First-principles data

Calculations on the (001) surface of Sr4Ag3In (Pmm2) with the study of adsorption in BEEF-vdW (on RPBE's structures) yield a σ(E_ads) of COOH from the BEEF-vdW ensemble of 0.27 eV, a spread of the binding energy difference between adsorbed COOH and HCOO across the BEEF-vdW ensemble of 0.11 eV and a σ(E_ads) of HCOO from the BEEF-vdW ensemble of 0.33 eV.